orthorhombic ordered W₀.₅Mo₀.₅Rh in Pmmm by PET-OMat-S (machine-learned potential) => volume 14.8 Å³/atom
orthorhombic Ga₄N₂PAs in Pmm2 by DFT (r2SCAN) => lowest optical phonon at the zone centre (negative if imaginary) 90.29 cm⁻¹
orthorhombic In₃GaAl₂As₆ in Pmm2 by DFT (r2SCAN) => longitudinal speed of sound in a polycrystal 4.794 km/s, transverse speed of sound in a polycrystal 2.699 km/s, elastic Debye temperature 303.7 K
LaCoSi in I41md by hybrid DFT (HSE06) (remark: without LO-TO splitting) => highest zone-center phonon 317 cm-1
Zn2SiO4 in Fd-3m by hybrid DFT (HSE06) => calculated band gap 4.58 eV [measured: Zn2SiO4 (willemite, R-3): band gap = 5.4 eV]
monoclinic ordered Sr₂ZnSb₀.₅As₀.₅Bi in Cm by hybrid DFT (HSE06) => calculated band gap 0.59 eV
cubic LaAu₄Zn in F-43m by DFT (PBEsol) => formation energy -0.41 eV/atom
CuPt-type In₀.₅Al₀.₅P, pressure: 1 GPa by DFT (PBEsol) => volume 22.5 Å³/atom